Within RPBE//r²SCAN+rVV10, the reaction O-WF5* + iPrOH → O-WF4(OiPr)* + HF (co-reactant's ligand exchange; following O-H* + WF6 → O-WF5* + HF; the grafted W is bonded to one O of the surface) on α-cristobalite SiO2(101) with 4.9 single silanols per nm² (1.63 nm² cell) (remark: not checked against measurements) is found to have an adsorption energy before reaction (negative if bound) of -0.36 eV, a reaction energy (from the separated reactants to the separated products) of 0.11 eV, a reaction energy (from the separated reactants to the separated products, at the best site found) of 0.11 eV, a reaction energy (from the separated reactants to the adsorbed products, before desorption) of 0.08 eV and a desorption energy of the gaseous product of 0.03 eV.

The etch step (*Ge)GeH2F + HF(g) → *GeH + GeH2F2(g) (HF breaking the last Ge-Ge back bond) on H-covered Ge(111) with one adatom bound to each topmost Ge (computational cell spanning 1.25 nm² in the surface plane) was studied in HSE06-D3(BJ)//r²SCAN+rVV10 with a CCSD(T) cluster correction (remark: not checked against measurements), where its adsorption energy before reaction (negative if bound) equals -0.35 eV, its reaction energy (from the separated reactants to the separated products) equals 0.03 eV, its reaction energy (from the separated reactants to the adsorbed products, before desorption) equals -0.12 eV and its desorption energy of the gaseous product equals 0.14 eV.

Within HSE06-D3(BJ)//r²SCAN+rVV10, the reaction GeH3Cl(g) → GeH3* + Cl* (dissociative adsorption) at two neighbouring rebonded atoms at a step's foot (bare Si and bare Si) on otherwise H-terminated Si(001)-(2×1) with rebonded SB steps (cell cross-section 4.73 nm² parallel to the surface) (remark: not checked against measurements) is found to have an adsorption energy before reaction (negative if bound) of -0.60 eV and a reaction energy (from the separated reactants to the product) of -3.09 eV.